{"formula": "Sn3S4Se2", "sg": "C2/m, #12", "case": "isolated sheet, 2-layer", "xc": "rev-vdW-DF2", "electron affinity [eV]": 5.51}
{"formula": "Rb2ZnAsH(100) surface", "sg": "P2_1/m, #11", "case": "film 13.4 angstroms in thickness", "xc": "BEEF-vdW", "electron affinity [eV]": 1.70}